With DFT-r2SCAN, we obtain for La2PtZn in P21/m a Zn-site Vzz of 5.57 ×10²¹ V/m², a η of the EFG at Zn of 0.22, a modulus of the zinc nuclear quadrupole coupling e²Qq/h of 16.4 MHz and a highest nuclear quadrupole resonance frequency of zinc of 4.88 MHz.

With DFT-r2SCAN, we obtain for ScTiNb in P4/nmm (remark: metallic, and in good metals electrons carry most of the heat) a B/G of 2.29, a longitudinal wave speed cL of 5.21 km/s, a transverse wave speed cT of 2.74 km/s, an average acoustic velocity of 3.06 km/s, a θD of 334 K and a minimal lattice thermal conductivity (k_min) of 0.80 W/mK.

Calculations on NiTi2O2(PO4)2 in P21/c with r2SCAN+U yield an elastic stiffness constant C11 of 284 GPa, an elastic stiffness constant C12 of 82.7 GPa, an elastic stiffness constant C13 of 80.3 GPa, an elastic stiffness constant C22 of 176 GPa, an elastic stiffness constant C23 of 68.5 GPa and an elastic stiffness constant C33 of 164 GPa.

With DFT-r2SCAN, we obtain for Mg8Ag2Ga in Immm an ωp of 5.61 eV, a vF,rms of 9.37 ×10⁵ m/s, a ρλ of 15.5 ×10⁻¹⁶ Ω m², a smallest principal plasma frequency of 5.19 eV, a highest plasma frequency ωp in any direction of 6.15 eV and an electrical resistivity times electron mean free path (ρ·λ) for transport along the best axis of 13.2 ×10⁻¹⁶ Ω m².

With r2SCAN+rVV10 shifted to the HSE06 gap, we obtain for Ca3Ga2Sb4 in C2/c a refractive index at 589 nm at 38° to the c axis of 4.01, a refractive index at 589 nm for light polarized at 35° to a of 4.73 and a b-axis refractive index at 589 nm of 5.13.

Calculations on Sr4N2BrCl in R-3m with r2SCAN shifted to the HSE06 gap yield a long-wavelength limit of the optical refractive index n∞ of 2.07, a high-frequency dielectric constant of 4.30, an optical constant n at 589 nm of 2.18, an optical birefringence (λ → ∞) of 0.015, an optical anisotropy Δn (589 nm) of 0.014 and an Abbe number of 12.

Calculations on UGeCl6 in R-3 with r2SCAN+U yield a hole eff. mass (ab plane) of 0.80 m₀ and an effective hole mass along the crystallographic c axis of 1.1 m₀.

Calculations on LaAu5In in I-4m2 with DFT-r2SCAN yield a maximum ρλ over the transport axes of 15.7 ×10⁻¹⁶ Ω m².